DFT-r2SCAN run on InBiS2 (R-3m) finished: E_form = -0.53 eV atom⁻¹
DFT-PBEsol run on Ta4Mn3 (I4/mmm) finished: calculated Eg = 0.00 eV
PET-OMAD-S (machine-learned potential) run on Sc2Y2GaAs5 (R-3m) finished: volume per atom = 21.3 Å³/atom
DFT-PBEsol run on TaTi2Si2C5 (P3m1) finished: lowest ω_opt(Γ) (< 0 if imaginary) = 62.80 cm⁻¹